First-principles data

r2SCAN+rVV10 with HSE06 band edges gives the tetragonal Pb2ZrTiO6(100) [perovskite (110)]/orthorhombic NiFe2O4(100) [spinel (110)] interface a hole barrier from Pb2ZrTiO6 into NiFe2O4 of -0.516 eV.

r2SCAN+rVV10 with HSE06 band edges predicts that the trigonal La2O2S(0001)/orthorhombic Ta3N5(001) interface has a hole barrier from La2O2S into Ta3N5 of -0.903 eV and an electron barrier from Ta3N5 into La2O2S of 0.945 eV.

r2SCAN+rVV10 with HSE06 band edges gives Fm-3m PbS(110) on I-42d CuInS2(101) a hole barrier from PbS into CuInS2 of 0.191 eV and an electron barrier from CuInS2 into PbS of -0.554 eV.

r2SCAN+rVV10 with HSE06 band edges predicts that the cubic YNiBi(110)/cubic La2Hf2O7(110) interface has a hole barrier from YNiBi into La2Hf2O7 of 4.71 eV and an electron barrier from La2Hf2O7 into YNiBi of -0.979 eV.

r2SCAN+rVV10 with HSE06 band edges predicts that the cubic Li3Sb(110)/wurtz-stannite AgCd2GaS4(100) interface has a hole barrier from Li3Sb into AgCd2GaS4 of 1.86 eV and an electron barrier from AgCd2GaS4 into Li3Sb of 0.667 eV.

r2SCAN+rVV10 with HSE06 band edges gives Cmcm SnSe(010) on Fd-3m Si(100) a hole barrier from SnSe into Si of -0.140 eV and an electron barrier from Si into SnSe of -0.767 eV.

r2SCAN+rVV10 with HSE06 band edges gives the orthorhombic PtGeSe(010)/cubic InP(110) interface, coincidence cell 2 a hole barrier from PtGeSe into InP of 0.639 eV and an electron barrier from InP into PtGeSe of 0.154 eV.

r2SCAN+rVV10 with HSE06 band edges predicts that the cubic BaTe(100)/cubic RuGe(100) interface has a hole barrier from BaTe into RuGe of -0.462 eV and an electron barrier from RuGe into BaTe of 1.03 eV.

r2SCAN+rVV10 with HSE06 band edges predicts that the cubic GaP(100)/tetragonal CaMoO4(001) interface has a hole barrier from GaP into CaMoO4 of 3.91 eV and an electron barrier from CaMoO4 into GaP of 1.30 eV.

r2SCAN+rVV10 with HSE06 band edges predicts that the perovskite NdScO3(001)/cubic InP(110) interface (remark: 4f levels left out) has a hole barrier from NdScO3 into InP of -2.35 eV and an electron barrier from InP into NdScO3 of 2.39 eV.

r2SCAN+rVV10 with HSE06 band edges predicts that the SiO2(101) [P4_12_12]/rhombohedral MoS2(0001) interface has a hole barrier from SiO2 into MoS2 of -3.75 eV and an electron barrier from MoS2 into SiO2 of 2.39 eV.

r2SCAN+rVV10 with HSE06 band edges predicts that P63/mmc K3Bi(10-11) on Fm-3m MgO(100) has a hole barrier from K3Bi into MgO of 3.98 eV and an electron barrier from MgO into K3Bi of -2.55 eV.